Computed values

When Fr2O4Pu (space group I4/mmm, tetragonal) is calculated with r2SCAN+U, the mean Bader basin volume (Fr) is 38.2 Å³, the mean Bader basin volume (Pu) is 13.9 Å³ and the mean Bader basin volume (O) is 15.0 Å³.
When Ra2ScCmO6 (space group Fm-3m, cubic) is calculated with r2SCAN meta-GGA, the sizes of spin moments (with spin-orbit coupling, Cm) is 4.79 μB and the net spin moment (with spin-orbit coupling) is 4.84 μB per formula unit.
When CuFe8 (space group I4/mmm, tetragonal) is calculated with r2SCAN meta-GGA, the magnetisation is 2.39 T and the spin polarisation at Fermi level is -64 %.
We ran r2SCAN meta-GGA on NbPd6Sn (space group P4/mmm, tetragonal) and found that its electrons per atom (filled shells, Nb 4d) is 3.9, its band centre from the Fermi level (filled shells, Nb 4d) is -3.63 eV, its electrons per atom (filled shells, Pd 4d) is 9.3, its band centre from the Fermi level (filled shells, Pd 4d) is -3.56 eV, its electrons per atom (filled shells, Sn 5s) is 1.4 and its band centre from the Fermi level (filled shells, Sn 5s) is -8.08 eV.
When Ba9Ca2Sr4 (space group P-3m1, trigonal) is calculated with r2SCAN meta-GGA, the volume is 60.8 Å³/atom.
When Sc2SnAs (space group Cmcm) is calculated with r2SCAN meta-GGA, the resistivity times mean free path along worst axis is 45.5 ×10⁻¹⁶ Ω m².
We ran r2SCAN meta-GGA on Eu5O12Re2 (space group C2/m, monoclinic) and found that its site moments (Re) is 0.29 μB.
We ran r2SCAN+rVV10 on Cl4OPaRb (space group C2/m, monoclinic) and found that its mean electron mass is 39.00 m_e.
When HfN3Y2 (space group I4/mmm, tetragonal) is calculated with r2SCAN meta-GGA, the elastic constant (C11) is 384 GPa, the elastic constant (C12) is 117 GPa, the elastic constant (C13) is 88.6 GPa, the elastic constant (C33) is 413 GPa, the elastic constant (C44) is 142 GPa and the elastic constant (C66) is 158 GPa.
We ran r2SCAN meta-GGA on AgO3V (space group P21/m, monoclinic) and found that its distance to the next valence band is 0.34 eV.
When LiPd2Sn2 (space group P-3m1) is calculated with r2SCAN meta-GGA, the mean Bader charge (Li) is 0.87 e, the mean Bader charge (Pd) is -0.84 e and the mean Bader charge (Sn) is 0.41 e.
When GaMg6Zn2 (space group Immm, orthorhombic) is calculated with r2SCAN meta-GGA, the states at the Fermi level per eV per atom of its element (Zn 3d) is 0.006, the states at the Fermi level per eV per atom of its element (Ga 4s) is 0.064 and the states at the Fermi level per eV per atom of its element (Ga 4p) is 0.43.
When Ca2InO6Ru (space group P21/c, monoclinic) is calculated with r2SCAN meta-GGA, the bulk over shear modulus is 2.15, the longitudinal sound speed is 7.03 km/s, the transverse sound speed is 3.77 km/s, the mean sound speed is 4.21 km/s, the Debye temperature is 545 K and the minimum lattice thermal conductivity is 1.5 W/(m K).
When AuMnS2Tl (space group Cmme, orthorhombic) is calculated with r2SCAN meta-GGA, the electron mass (along c) is 0.28 m_e, the electron mass (along b) is 0.35 m_e and the electron mass (along a) is 0.43 m_e.
When CsTl2InCl4 (space group P2/m) is calculated with r2SCAN+rVV10, the electron density of states mass is 0.85 m_e, the effective density of conduction states at 300 K is 2e+19 per cm³, the distance to the next conduction band is 0.40 eV, the hole mass is 0.51 m_e, the hole density of states mass is 0.62 m_e and the effective density of valence states at 300 K is 1.2e+19 per cm³.
We ran r2SCAN meta-GGA on AgLa7Pt5 (space group Cmcm, orthorhombic) and found that its mean Bader charge (La) is 1.44 e, its mean Bader charge (Pt) is -1.72 e and its mean Bader charge (Ag) is -1.51 e.